[PET-OMat-S (machine-learned potential)] tetragonal IrCoNi4Al6 (I4mm, No. 107) (remark: without LO-TO splitting): highest phonon wavenumber at q = 0 (without LO–TO splitting) = 363 1/cm
[PET-OMat-S (machine-learned potential)] tetragonal BaSrPb (P4/nmm, No. 129) (remark: without LO-TO splitting): highest phonon wavenumber at q = 0 (without LO–TO splitting) = 123 1/cm
[BEEF-vdW] V3PdN (Pm-3m) (remark: without LO-TO splitting): highest phonon wavenumber at q = 0 (without LO–TO splitting) = 699 1/cm
[DFT-PBEsol] trigonal CoNi2InSb (P3m1, No. 156) (remark: without LO-TO splitting): highest phonon wavenumber at q = 0 (without LO–TO splitting) = 299 1/cm